optB86b-vdW predicts that an In substitutional on Zn (InZn) (next to 4 Au, 4 Ir and 6 Zn) in Zn<sub>3</sub>AuIr<sub>2</sub> in P4/mmm (substitution level 1/12) has an electronic density of states near the Fermi level (within about 0.4 eV) of 0.313 states/eV per atom. MACE-MPA-0 (machine-learned potential) gives TiAl3Co2Cu4 in Amm2 a Voigt–Reuss–Hill shear modulus of 66.29 GPa, an E<sub>VRH</sub> of 173.4 GPa, a highest phonon frequency at q = 0 for the cell used in the calculation of 331.1 cm-1, a mixing energy relative to Ti<sub>2</sub>CoCu<sub>2</sub> and Al<sub>2</sub>CoCu<sub>2</sub> in the I4/mmm structure of -34.04 meV/atom, a ν (Hill average) of 0.308 and an aggregate compressional wave velocity V<sub>P</sub> of 5.998 km s⁻¹. HSE06 gives a (010)-oriented CoFe<sub>3</sub>Mn surface in Cm (7.9 Å thick layer) (remark: doubtful: it includes the strain energy of another functional's geometry) a surface energy σ of 2.06 J/m2. HISS gives Al<sub>6</sub>Rh<sub>6</sub>Si<sub>2</sub>Ge in R-3 a computed band-gap energy of 0.00 eV. r2SCAN predicts that Ag<sub>6</sub>LaBa<sub>2</sub> in P6/mmm has an electronic density of states near the Fermi level (within about 0.2 eV) of 0.583 states/eV per atom. PBEsol gives Ta4NbPt in Amm2 a formation energy from the elements of -0.24 eV/atom. PBEsol gives a (11-20)-oriented VNb<sub>2</sub>TaN<sub>4</sub> surface in P-6m2 (4.3 Å thick layer) a workfunction of 3.96 eV. HISS predicts that a (001)-oriented K<sub>2</sub>TeBr<sub>4</sub>I<sub>2</sub> surface in C2/m (6.4 Å thick layer) has a computed minimum direct band gap of 3.050 eV. PBEsol+DMFT gives a sheet of MoSnSe<sub>4</sub> in Cm (1-layer-thick film) a maximum dynamically screened moment of a d shell in the paramagnetic state of 0.177 μB, a maximum equal-time d-shell moment of 1.802 μB and a m*/m<sub>band</sub> of 1.115. HSE06 predicts that the (010) surface plane of calcium thiosilicate (Ca<sub>2</sub>SiS<sub>4</sub>) in Fddd (11.9 Å thick layer) has a computed band-gap energy of 3.68 eV. HSE06 gives SnLi<sub>2</sub>S<sub>2</sub>O in P1 a computed band-gap energy of 2.71 eV. r2SCAN gives Te substituting for Cl in KAuCl2 in P63/mmc (1 in 16) a computed largest gap near E<sub>F</sub> of 2.652 eV and a computed gap between the highest occupied and lowest unoccupied levels of 0.000 eV. PBEsol predicts that the neutral Cu self-interstitial (Cu<sub>i</sub>) in Cu<sub>3</sub>YP<sub>2</sub> in P-1 (simulation box of 24 atoms) has a maximum host-atom displacement of 0.871 angstrom. SevenNet-l3i5 (machine-learned potential) predicts that a neutral Sb vacancy (VSb) in SnLa<sub>6</sub>Sb in P4/mmm (supercell size: 32 atoms, reference: pure elements) has a formation enthalpy of 2.89 eV. LAK gives CsRbBr2F2 in Cmcm (remark: doubtful: it includes the strain energy of another functional's geometry) a formation energy from the elements of -2.10 eV/atom. HSE06 gives a Na substitutional on Ba (NaBa) (6-fold site) in monoclinic dibarium titanate (substitution level 1/8) a computed largest gap near E<sub>F</sub> of 3.184 eV, a computed gap between the highest occupied and lowest unoccupied levels of 2.227 eV, a net spin magnetisation per cell of 1 μB and a largest on-site spin moment of 0.616 μB. r2SCAN+rVV10 gives fluorite-type In<sub>2</sub>Au an electronic density of states near the Fermi level (within about 0.4 eV) of 0.297 states/eV per atom. r2SCAN gives TaHfSi in P4/nmm a formation energy from the elements of -0.70 eV/atom. PBEsol gives a neutral Al vacancy (VAl) (site 4 of 5) in Al<sub>5</sub>Ga<sub>2</sub>PAs<sub>6</sub> in Cm (simulation box of 28 atoms) an average outward relaxation of the first-neighbor shell around the defect of -0.237 angstrom and a maximum host-atom displacement of 0.447 angstrom. PBEsol predicts that a (010)-oriented GaCd<sub>2</sub>AgSe<sub>4</sub> surface in Cm (6.3 Å thick layer) has an IP of 5.35 eV. LDA gives a (100)-oriented Pt<sub>7</sub>V surface in I4/mmm (5.8 Å thick layer) (remark: doubtful: it includes the strain energy of another functional's geometry) a surface energy σ of 2.85 J/m2. SG4 predicts that a (010)-oriented GaScN<sub>2</sub> surface in Cm (6.7 Å thick layer) has a computed band-gap energy of 1.80 eV. HSE06 gives a neutral Ag antisite on the Zn site (AgZn) in Zn<sub>2</sub>Ag<sub>3</sub>La in P6/mmm (supercell size: 36 atoms, reference: pure elements) (remark: doubtful: it includes the strain energy of another functional's geometry) a formation enthalpy of 0.43 eV. HSE06 gives the neutral La self-interstitial (La<sub>i</sub>) in Sn<sub>2</sub>ScLa<sub>9</sub> in P4/mmm (supercell size: 24 atoms, reference: pure elements) (remark: doubtful: it includes the strain energy of another functional's geometry) a formation enthalpy of 2.23 eV. r2SCAN predicts that Ca3MgTi4O12 in Pm (remark: doubtful) has a conduction-band effective mass of 0.97 mₑ. r2SCAN gives a sheet of CrSeI in Pmmn (3L) a magnetization M of 1.00 μ_B/atom. HSE06 predicts that ZnCd<sub>3</sub>S<sub>3</sub>Te in P3m1 has a computed band-gap energy of 0.62 eV. HSE06 gives a Se substitutional on In (SeIn) in pyrochlore indium pyrosilicate (substitution level 1/8) a lattice constant a of 9.447 angstrom, an average distance from the impurity site to the 2 nearest atoms of 1.890 angstrom and a volumetric strain based on volume per atom of 1.077 %. r2SCAN gives BaSr3RhAu in Pmm2 a computed band-gap energy of 0.00 eV. r2SCAN predicts that a neutral As vacancy (4-fold site) in NaBe4As3 in P4/mmm (64-atom cell, from the pure elements) has a formation enthalpy of 3.17 eV. HSE06 predicts that SnCrCu<sub>2</sub>S<sub>4</sub> in P-42m has a largest on-site spin moment of 3.586 μB. r2SCAN predicts that CoAlF6(10-10) surface in R-3, #148 (7.2 Å slab) has a surface energy σ of 0.58 J/m2.